First-principles data

At the LAK on r²SCAN geometries level, the 48 Zn atoms in amorphous indium zinc oxide with an atomic In:Zn ratio of 1:2 (non-defective cell, melt-quench realization 7) (remark: such values missed their lab check; a learned potential made the glass) shows an average absolute nuclear quadrupole coupling constant C_Q of ⁶⁷Zn across all sites of 21.6 MHz, a ⁶⁷Zn QCC C_Q (mean magnitude over the 36 atoms with oxygen coordination number 4) of 20.9 MHz and a ⁶⁷Zn QCC C_Q (mean magnitude over the 10 atoms with oxygen coordination number 5) of 17.6 MHz.
According to r²SCAN with semicore states, amorphous gallium zinc oxide with an atomic Ga:Zn ratio of 2:1 (defects: none) (remark: such values missed their lab check; a learned potential made the glass) has a maximum mean magnitude of the ⁶⁷Zn nuclear quadrupole coupling constant C_Q over 8 quenched samples of 26.5 MHz, a 1σ spread of the average magnitude of the ⁶⁷Zn nuclear quadrupole coupling constant (C_Q) over 8 quenched structures of 2.1 MHz, an average magnitude of the ⁷¹Ga quadrupole coupling constant C_Q, mean of 8 quenched samples of 17.4 MHz, an average magnitude of the ⁷¹Ga quadrupole coupling constant C_Q, minimum of 8 quenched samples of 16.4 MHz, a gallium-71 mean absolute C_Q (max of 8 quenched samples) of 18.3 MHz and a 1σ variation of the mean ⁷¹Ga C_Q magnitude across 8 quenched samples of 0.9 MHz.
At the r2SCAN level, amorphous gallium zinc oxide with an atomic Ga:Zn ratio of 5:1 (defects: none) (remark: such values missed their lab check; a learned potential made the glass) shows a maximum mean magnitude of the ⁶⁷Zn nuclear quadrupole coupling constant C_Q over 8 quenched samples of 23.5 MHz, a 1σ spread of the average magnitude of the ⁶⁷Zn nuclear quadrupole coupling constant (C_Q) over 8 quenched structures of 2.3 MHz, an average magnitude of the ⁷¹Ga quadrupole coupling constant C_Q, mean of 8 quenched samples of 16.4 MHz, an average magnitude of the ⁷¹Ga quadrupole coupling constant C_Q, minimum of 8 quenched samples of 15.3 MHz, a gallium-71 mean absolute C_Q (max of 8 quenched samples) of 17.8 MHz and a 1σ variation of the mean ⁷¹Ga C_Q magnitude across 8 quenched samples of 0.8 MHz.
At the r²SCAN with semicore states level, the 12 Zn atoms in amorphous In-Ga-Zn oxide (In:Ga:Zn = 1:4:1) (defect-free, quenched sample 6) (remark: such values missed their lab check; a learned potential made the glass) shows an average absolute nuclear quadrupole coupling constant C_Q of ⁶⁷Zn across all sites of 23.5 MHz, a ⁶⁷Zn QCC C_Q (mean magnitude over the 9 atoms with oxygen coordination number 4) of 25.8 MHz and a ⁶⁷Zn QCC C_Q (mean magnitude over the 3 atoms with oxygen coordination number 5) of 16.6 MHz.